[ωB97M-V/C-PCM//B3LYP-D4] the aqueous cleavage of the Si-N bond of SiF3-NHCH3 (a cluster model of SiCN) by OH⁻, 3 further explicit waters, etchant at 1 mol/L, associative path (remark: this method missed its lab check; ωB97M-V's Si-N barriers are far below those from measured etch rates): Gibbs free energy barrier at 25 °C (largest rise from the reactants or any preceding minimum) = 42.8 kJ/mol, log10 of the Eyring rate constant per bond (s⁻¹) at 25 °C and 1 M etchant = 5.3
[r2SCAN+rVV10] pristine Ir(111) slab, band of the skeletal bend at N bonded to two C and two Ir (mixed with the skeletal bend at Ir bonded to 9 Ir and N; the 3rd highest in wavenumber of 3 such; one mode per cell) at the reacting site before the step SiMe3* → SiMe2* + Me* (earlier: SiMe3(NMe2) dissociates at its bond to NMe2), 1.0 nm² surface cell (remark: not checked against measurements): infrared intensity per cell for polarization perpendicular to the surface = 0.0 km/mol
[PBE0-D3(BJ)//ωB97X-D3(BJ)] Ta(CH3)3Cl2···GeH2 reactant complex on the gas-phase insertion pathway to Ta(GeH2CH3)(CH3)2Cl2, 2S+1 = 1 (remark: not checked against measurements): ΔH(298 K) relative to separated reactants = -101.3 kJ/mol
[rev-vdW-DF2] an adlayer of CoCp on Co/Si-terminated CoSi2(110), 1.62 nm² cell: Φ(θ = 0.6 nm⁻²) = 4.63 eV, mean Bader charge per adsorbate at 0.6 per nm² = -0.10 e, Φ(θ = 1.2 nm⁻²) = 4.37 eV, mean Bader charge per adsorbate at 1.2 per nm² = -0.15 e, Φ(θ = 1.9 nm⁻²) = 4.23 eV, mean Bader charge per adsorbate at 1.9 per nm² = -0.17 e
[DFT-HSE06] V_Si-3H complex near the HfSiO4/Si(001) interface, 3.1 Å into the silicon from its upper (001) interface with HfSiO4 (interface 1) (remark: one site in one model): integrated spin density in charge state -1 = 0.00 μB
[DFT-r2SCAN] amorphous Ga-Zn mixed oxide with a molar Ga-to-Zn ratio of 5:1, O atom (bonded to 3 Ga; 2.90 Å from the defect) at interstitial H (charge -1; as a hydroxyl; nearest metals Ga at 2.4 Å, Ga at 2.5 Å, Ga at 2.6 Å, Ga at 2.6 Å and Ga at 2.9 Å) (remark: not checked against measurements; a learned potential made the glass; metals trap two of the electrons; includes a lasting rearrangement of the glass; without the cell's charged background, about 0.2 eV higher per unit of positive charge; with the core hole its sign may differ): initial-state O 1s core-level binding energy shift relative to the O average in the defect-free film = -0.01 eV, ΔE_B(O 1s, initial state) with respect to the same site in the defect-free cell = 0.12 eV
[HISS] indium phosphide, substitutional copper impurity at the indium site (Cu_In), net magnetization 2 μB (q = 0), 1 μB (q = -1) (remark: from an extrapolated curve; such barriers missed their lab check, and real ones can be far lower): hole capture barrier E_b (classical, CCD, initial charge state q = -1) = 0.07 eV
[r2SCAN on HSE06 geometries] α-alumina [R-3c, No. 167], substitutional vanadium impurity at the aluminum site, charge -1, spin 3/2, about C3 symmetry, nucleus: O with 3 Al at 1.80 to 1.92 Å and 1 V at 2.03 Å, 2.03 Å from the atom with the most spin, mean of 3 alike (remark: in a test radical the isotropic part was over 25% off the all-electron value): a_iso(¹⁷O) = -0.43 MHz, electron–nuclear dipolar coupling constant T for ¹⁷O (A∥ = A_iso + 2T) = 0.79 MHz
[DFT-r2SCAN] hexagonal silicon carbide [P6_3mc, No. 186], interstitial boron at the basal 90° Shockley partial with an carbon core, 4H polytype, Burgers vector 1/3⟨1-100⟩, line along ⟨11-20⟩, glide plane (0001), core structure: glide set, with the double-period reconstruction, one defect per 12.3 Å of line (remark: this method missed its lab check in Si; the core shifts or is rebuilt, so it depends on the defects' spacing): dislocation binding energy with the Fermi level at the middle of the band gap, positive if attractive, defect charge +1 in the bulk and -1 at the dislocation core = 5.45 eV, defect–dislocation binding energy for q = +1, positive for attraction = 4.75 eV, defect–dislocation binding energy for q = 0, positive for attraction = 5.84 eV, defect–dislocation binding energy for q = -1, positive for attraction = 7.16 eV
[PBEsol on HSE06 geometries] α-quartz silica [P3_221, No. 154], copper-gallium pair (Cu_i–Ga_Si), charge -1, spin 1/2, about C1 symmetry, nucleus: O with 2 Si at 1.62 Å, 3.0 Å from the atom with the most spin (remark: this charge is never the stable one): a_iso(¹⁷O) = -19.7 MHz, electron–nuclear dipolar coupling constant T for ¹⁷O (A∥ = A_iso + 2T) = -1.81 MHz, nuclear quadrupole coupling constant of ¹⁷O = -5.32 MHz, ∫(ρ↑ − ρ↓) dV over the atom's Voronoi cell = 0.023 electrons
[DFT-PBEsol] Sn-doped polar orthorhombic ZrO2 (Pca2₁) with Sn on 6.25% of cation sites, (111) film, 0% biaxial strain, Zr30Sn2O64 SQS cell, single domain, axis 1 = long axis, axis 3 ∥ P (fluorite reference) (remark: not checked against measurements): e33 = -1.92 C m⁻², e31 = -2.20 C m⁻², e32 = -2.02 C m⁻², e15 = -0.35 C m⁻², e24 = 0.66 C m⁻²
[DD-PBE0] single added water, H₂O or 2OH, in amorphous Ga–Zn–O (Ga:Zn = 2:1 at.), at a site beside a void where it rests at charge 0 as a whole molecule, with O bonded to Zn at 2.05 Å (remark: a learned potential made the glass; not checked against measurements, and a related check on crystals missed; one site in one model): energy difference ΔE (two hydroxyls minus intact molecule) = 0.22 eV
[HSE06 ΔSCF on r2SCAN+rVV10 geometries] bixbyite In2O3 exposing an adsorbate-free (111) plane, Mo atom (bonded to 6 F, and to O of the surface) of intact adsorbed MoF6, surface concentration Γ = 0.56 nm⁻² (remark: its lab check passed, but had no case like this; partly dissociated, with a bond stretched by over 18%; its calibration, in a metal, may not carry over; at best metastable, as a reacted form is lower; a bond of the surface opens; less sure, as electrons probably drifted into a level that the hole pulls down; functionals disagree widely; less sure for a transition metal in a compound): Mo 3d5/2 core ionization energy (relative to the vacuum level of the surface with no adsorbate, calibrated using one experimental peak) = 240.22 eV
[transition-state theory with Eckart tunneling on ωB97M-V//ωB97X-D3(BJ)] gas-phase proton-transfer reaction RuF5 + CH3CH2OH → Ru(CH3CH2O)F4 + HF (remark: this method missed its lab check on rates; in ωB97M-V at 300 °C it's limited by collisions, so only an upper bound; overstated, as the saddle lies below the reactants): log10 of the per-collision reaction probability at 100 °C in the high-pressure limit = 0.0, log10 of the per-collision reaction probability at 200 °C in the high-pressure limit = 0.0, log10 of the per-collision reaction probability at 300 °C in the high-pressure limit = 0.0, log10 of the per-collision reaction probability at 400 °C in the high-pressure limit = 0.0
[r2SCAN ΔSCF] amorphous In-Ga-Zn oxide (In:Ga:Zn = 1:4:1), In atom (with a share of the trapped electrons; neighbours O at 2.14, 2.23, 2.35 and 2.62 Å; nearest metal Zn at 2.90 Å; 4.02 Å from the defect) at interstitial H (charge -1; as a hydroxyl; nearest metals Zn at 2.4 Å, Ga at 2.5 Å, In at 2.6 Å, Zn at 2.7 Å and Zn at 2.7 Å) (remark: not checked against measurements; a learned potential made the glass; it may ionize in a larger cell; metals trap two of the electrons, and in HSE06 such forms are almost never as stable as charge +1; without the cell's charged background, about 0.2 eV higher per unit of positive charge): XPS chemical shift ΔE_b of the In 3d level relative to its mean in the defect-free film = -0.84 eV
[harmonic transition-state theory on r2SCAN+rVV10//rev-vdW-DF2] reaction HCOOH* → HCO* + OH* on Ru(0001) precovered with 1.3 cod per nm², 1.59 nm² cell, cod: 1,5-cyclooctadiene (remark: the same calculation in rev-vdW-DF2 missed its lab check on clean surfaces' barriers): log10 k_fwd (s⁻¹) at 200 °C = 10.9, log10 k_fwd (s⁻¹) at 300 °C = 11.1, log10 k_fwd (s⁻¹) at 400 °C = 11.2, log₁₀(k_−1/s⁻¹), reverse step, per site with θ = 1 for each reacting adsorbate, T = 300 °C = 5.8
[r2SCAN+rVV10] HBr adsorbed on AlN(10-10) with one NH2 on each top Al and one H on each top N, 1.08 intact molecules per nm² (remark: at best metastable, as a reacted form is lower in r2SCAN+rVV10): minimum nonbonded Br(ads)···N(surf) distance = 3.16 Å, largest adsorption-induced change in Br-H bond length = 0.009 Å
[DFT-r2SCAN] non-defective Al-O bond near the Al2O3-on-Ge(001) interface, 0.9 Å into the amorphous Al2O3 from interface 1, the upper (001) face of Ge against Al2O3, total charge 0, reaction: Al-O + HF → Al-F + H-O (remark: one path at one site in one model; a route with other bond changes is lower; the end is hardly a minimum; only H's modes are counted, with one too many at the saddle; not checked against measurements): zero-point energy contribution to the forward reaction barrier for hydrogen (¹H) = -0.059 eV, ΔZPE of the forward barrier for D = -0.042 eV, zero-point correction to the reverse barrier with hydrogen = -0.045 eV, ΔZPE‡_rev (D) = -0.032 eV, ΔZPE of reaction for H = -0.014 eV, zero-point vibrational energy (ZPVE) correction to the energy of reaction, deuterium case = -0.010 eV
[RPBE//rev-vdW-DF2] reaction Rh(C2H4)2(Cp)* → Rh(C2H4)2* + (Cp)* on Rh(111) precovered with 5.1 O per nm², supercell area of 1.57 nm² (remark: the clean surface's value is doubtful; only an estimate, as no saddle converged): transition-state destabilisation relative to the clean surface, both energies referenced to the gas (positive = less stable) = 0.77 eV
[G0W0@r2SCAN + r2SCAN relaxation energies] zircon (ZrSiO4), substitutional rhenium impurity at the silicon site (Re_Si) (remark: spin-orbit coupling matters here, and is left out; less sure for a partly filled d or f shell; the host's gap may be too narrow; not converged with the cell's size; not checked against measurements): trap level E_t − E_v (3+/2+) = 1.68 eV
[DFT-r2SCAN] hexagonal Ta2AlC [P6_3/mmc, No. 194], N bound to the C vacancy (remark: not checked against measurements): log10 of the vacancy concentration per host atom required to trap 50% of the N at 100 °C = -14.0, log10 of the vacancy concentration per host atom required to trap 50% of the N at 400 °C = -8.1, log10 of the vacancy concentration per host atom required to trap 50% of the N at 800 °C = -5.3
[r2SCAN+rVV10] freestanding (112)-oriented tetragonal HfO2 (P42/nmc) thin film with a thickness of 8 cation layers, hkl in the 3.6 × 3.6 × 5.2 Å cell setting, 1 HCl/36 Å² adsorbed on each face (remark: not checked against measurements; it may have no barrier to the lower form; only metastable): surface stress σ_s parallel to the 5.04 Å side of the cell (+ tensile, − compressive) = -2.12 N/m, surface shear stress magnitude along the 5.04 Å cell vector = 1.07 N/m
[DFT-HSE06] H interstitial near the interface of SiO2 on the (0001) and (000-1) faces of 4H-SiC, model 3, SiO2/4H-SiC(0001) Si-face interface 1, 1.2 Å into the amorphous SiO2, neighbours 1 C at q = +1 and 1 Si at q = -1 (remark: one site in one model): integrated spin density in charge state +1 = 0.00 μB, length of the shortest bond formed by the H atom, with C, charge state +1 = 1.100 Å, IAO atomic charge of H for the defect in charge state +1 = 0.17 e
[RPBE//r2SCAN+rVV10] LiF(100) facet, ligand transfer F* + NbCl5 → Cl* + NbFCl4, which hands Cl to a top Li atom (originally bonded to 5 F), 1.18 nm² supercell (remark: r2SCAN+rVV10 missed its lab check on barriers; a higher saddle may lie on the way; a lower path may exist): activation energy from the adsorbed state = 0.55 eV, transition-state energy relative to the separated reactants = 0.60 eV, E_TS − E_products(ads) = 0.12 eV, overall barrier including desorption (largest rise from any state to a later one) = 0.60 eV